DFT results

hydrogen-passivated (2×1) reconstruction of the germanium (001) surface, outside the reaction site, reaction C2H4(g) → C2H4* (addition to dangling bonds; one C atom bonds to each site) at the two atoms of one dimer (bare Ge and bare Ge), cell cross-section 2.56 nm² parallel to the surface
functional: transition-state theory on rev-vdW-DF2//r2SCAN+rVV10
remark: r2SCAN+rVV10 missed its lab check on barriers
log10 r (r in s⁻¹ per free site), from the gas phase at 1 Torr and 300 °C: 3.6
log10 r (r in s⁻¹ per free site), from the gas phase at 1 Torr and 400 °C: 3.3
log10 r (r in s⁻¹ per free site), from the gas phase at 1 Torr and 500 °C: 3.2
log10(k/s⁻¹) from the adsorbed state at 300 °C: 9.8
log10(k/s⁻¹) from the adsorbed state at 400 °C: 10.1
log10(k/s⁻¹) from the adsorbed state at 500 °C: 10.4

In-doped zinc-blende Al0.67Sc0.33N (8.33% of cations replaced), σ = 0, single SQS configuration, Al28Sc16In4N48
functional: r2SCAN+rVV10
average effective coordination number of Al: 4.0
average bond length lav of Al: 1.915 Å
average effective coordination number of Sc: 4.0
average bond length lav of Sc: 2.076 Å
average effective coordination number of In: 4.0
average bond length lav of In: 2.133 Å